Crystal	Case	Theory	Remark	Result
bare Ru(0001) surface	reaction Hf(NMe2)4 → Hf(NMe2)3* + NMe2* (Hf(NMe2)4 = tetrakis(dimethylamido)hafnium) at a full inhibitor layer of butyltrihydroxysilane (bound by Si(nBu)(OH)3 → SiC4H11O3* + ½ H2; 5.1 per nm²), less one molecule per cell,, surface cell area 1.57 nm², p = 10 Pa	transition-state theory on r²SCAN+rVV10	not checked against measurements; from a constrained structure, not a true saddle; the reference layer relaxed to a lower form; with estimated vibrations	log10 of the prefactor of the reaction from the adsorbed state in s⁻¹ (250 °C) 8.6; log10 of the rate constant of the reaction from the adsorbed state in s⁻¹ (250 °C) -24.7
bare W(110) surface	reaction Al(iBu)3 → Al(iBu)2* + iBu* (Al(iBu)3 = triisobutylaluminium) at a full inhibitor layer of (dimethylamino)trimethylsilane (bound by SiMe3(NMe2) → SiC5H14N* + ½ H2; 2.0 per nm²), surface cell area 1.48 nm², p = 10 Pa	transition-state theory on r²SCAN+rVV10	not checked against measurements; from a constrained structure, not a true saddle; the inhibitors move aside, over an unknown barrier; with estimated vibrations	log10 of the prefactor of the reaction from the adsorbed state in s⁻¹ (250 °C) 11.8; log10 of the rate constant of the reaction from the adsorbed state in s⁻¹ (250 °C) -0.9
pristine TiN(100)	reaction [C6H5O]* + MoCl5 → Cl* + [C6H5O]MoCl4 at a full inhibitor layer of phenol (bound by phenol → C6H5O* + ½ H2; 5.6 per nm²), surface cell area 1.78 nm², p = 10 Pa	transition-state theory on r²SCAN+rVV10	not checked against measurements; from a constrained structure, not a true saddle; its electronic state is in doubt; the adsorbed precursor is ionized, so this holds only at about one per cell; with estimated vibrations	log10 of the prefactor of the reaction from the adsorbed state in s⁻¹ (400 °C) 10.8; log10 of the rate constant of the reaction from the adsorbed state in s⁻¹ (400 °C) -35.9
amorphous HfO$_2$ surface with an OH density of 6.7 nm⁻²	reaction O-H* + HfCpCl3 → O-HfCl3* + CpH (HfCpCl3 = trichloro(cyclopentadienyl)hafnium) at a full inhibitor layer of aniline (bound by aniline + OH* → C6H6N* + H2O; 4.2 per nm²), surface cell area 1.19 nm², p = 10 Pa	transition-state theory on r²SCAN+rVV10	not checked against measurements; a surface atom is drawn up, over an unknown barrier; from a constrained structure, not a true saddle; one patch of a glass that a learned potential made; the inhibitors move aside, over an unknown barrier; with estimated vibrations	log10 of the prefactor of the reaction from the adsorbed state in s⁻¹ (250 °C) 12.0; log10 of the rate constant of the reaction from the adsorbed state in s⁻¹ (250 °C) -22.7
bare Cu(111) surface	reaction [C4H7O2]* + Ru(EtCp)2 → EtCp* + [C4H7O2]Ru(EtCp)* (Ru(EtCp)2 = bis(ethylcyclopentadienyl)ruthenium) at a full inhibitor layer of butanoic acid (bound by nPrCOOH → C4H7O2* + ½ H2; 6.1 per nm²), less one molecule per cell,, surface cell area 1.48 nm², p = 10 Pa	transition-state theory on r²SCAN+rVV10	not checked against measurements; a surface atom is drawn up, over an unknown barrier; from a constrained structure, not a true saddle; with estimated vibrations	log10 of the prefactor of the reaction from the adsorbed state in s⁻¹ (250 °C) 13.9; log10 of the rate constant of the reaction from the adsorbed state in s⁻¹ (250 °C) -42.8
dried amorphous SiO$_2$ with 1.4 × 10¹⁴ free OH/cm² and strained, exposed surface Si	reaction O-H* + Hf(MeCp)2Me(OMe) → O-Hf(MeCp)2(OMe)* + CH4 (Hf(MeCp)2Me(OMe) = methoxo(methyl)bis(methylcyclopentadienyl)hafnium), surface cell area 1.45 nm², p = 10 Pa	transition-state theory on r²SCAN+rVV10	this method missed its lab check on sticking probabilities; one patch of a glass that a learned potential made; the slab has a lower form; with estimated vibrations	log10 of the prefactor of the reaction from the adsorbed state in s⁻¹ (250 °C) 12.9; log10 of the rate constant of the reaction from the adsorbed state in s⁻¹ (250 °C) -4.0